Computed values

SiHOCH3_ads → SiOCH3_ads + H_ads on silicon-terminated TaSi2(10-12) was studied in harmonic transition-state theory on rev-vdW-DF2 (remark: this method missed its lab check on barriers), where its log10 kb (s⁻¹ per site, unit coverages) at 300 °C equals 11.1.
Within harmonic transition-state theory on r²SCAN+rVV10//rev-vdW-DF2, CNH* → NH* + C* on Al-terminated Al3Ta(110) (remark: the same calculation in rev-vdW-DF2 missed its lab check on barriers) is found to have a log10 of the forward rate constant in s⁻¹ at 200 °C of 4.3, a log10 of the forward rate constant in s⁻¹ at 300 °C of 5.8, a log10 of the forward rate constant in s⁻¹ at 400 °C of 6.8 and a log10 kb (s⁻¹ per site, unit coverages) at 300 °C of -0.5.
A Cl atom (in Cl3Hf; bonded to Hf, and to Ga of the surface) of the adsorbed product of the step O-H* + HfCl4 → O-HfCl3* + HCl on amorphous InGaZnO4 with 6.9 OH groups/nm² (coverage 0.86 per nm²) was studied in PBEsol ΔSCF on r²SCAN+rVV10 geometries (remark: its lab check passed, but had no case like this; one small patch, and a learned potential made the glass; the surface is metastable, as it has a lower form; the product may have lower forms), where its Cl 2p3/2 BE (vs. E_vac of the adsorbate-free surface, one-point calibration to experiment) equals 203.89 eV.
the gas-phase reaction Al(CH3CH2CH2CH2)(CH3)2 → Al(CH3)2 + CH3CH2CH2CH2 was studied in r²SCAN+rVV10//PBE0-D3(BJ) (remark: not checked against measurements), where its ΔH_rxn at 298 K equals 302.0 kJ/mol.